Simulation summary

Calculations on substitutional gold on the hafnium site in ordered Hf0.5Zr0.5O2 in Pc, monoclinic (polar orthorhombic phase, Hf and Zr in alternate (001) planes, charge +1, atom: Au with 6 O at 2.00 to 2.09 Å, part of the defect) with PBEsol ΔSCF on r2SCAN geometries (remark: such values missed their lab check, which had only other elements; the frozen core may make Au's shifts too large; less sure, as charge may have moved towards the hole) yield a core-level Au 4f binding-energy shift (relative to Au on Hf's site at charge -3) of 4.21 eV.